DFT results

[rev-vdW-DF2] Ni_4 supported on hydroxylated α-Al2O3 (0001) with 15.3 bridging OH/nm², lowest form found, unreacted with the surface (remark: the same calculation in r2SCAN+rVV10 missed its lab check; may include a change of the surface itself; the program warned about an electronic state; a cluster changed between flat and heaped in this method; the flat form isn't level): Eb/n relative to isolated gas-phase atoms (positive = bound) = 2.67 eV
[LAK on r2SCAN geometries] amorphous InGaZnO4 of low density (5.53 g/cm³), Zn atom (bonded to 4 O and 1 H; to 3 O without the defect; 1.74 Å from the defect) at an O vacancy holding two H (charge +2; as one H on metal and a hydroxyl; the missing O was bonded to 1 Ga and 2 Zn; nearest metals Ga at 2.1 Å, Zn at 2.2 Å, Zn at 2.5 Å, Zn at 3.3 Å and Ga at 3.9 Å) (remark: such values missed their lab check; a learned potential made the glass): zinc-67 quadrupolar coupling C_Q = 28.2 MHz
[harmonic transition-state theory on rev-vdW-DF2] elementary step cyclo[C(CCH2)CCHCHCH]* → cyclo[C(CCH)CCHCHCH]* + H* on the Al/Ni-terminated NiAl(110) surface (remark: this method missed its lab check on barriers): log10 k_fwd (s⁻¹) at 200 °C = 3.9, log10 k_fwd (s⁻¹) at 300 °C = 5.6, log10 k_fwd (s⁻¹) at 400 °C = 6.8, log10 of the reverse rate constant in s⁻¹ at 300 °C, per site at unit coverages = 6.7
[r2SCAN+rVV10//rev-vdW-DF2] reaction Mo((CH3)3CN)2(N(CH3)2)* → Mo((CH3)3CN)(N(CH3)2)* + (CH3)3CN* on Si-terminated Mo3Si(110) (remark: the same calculation in rev-vdW-DF2 missed its lab check): activation energy (Ea) relative to the adsorbed reactant state = 0.91 eV